Simulation summary

Crystal & Symmetry & System & Method & Calculated E_gap [eV] \\
\hline
potarite (PdHg) & P4/mmm & +4.5% biaxial strain in the (001) plane, other dimensions held & PBE & 0.00 \\
In3GaN4 & Cm & Cm order with 46% unlike pairs & HSE06 & 1.09 \\
Sn2ZnO3 & P4/nmm & - & r²SCAN & 0.00 \\
In3Ga2AlN6 & Cm & - & PBE+D3 & 0.80 \\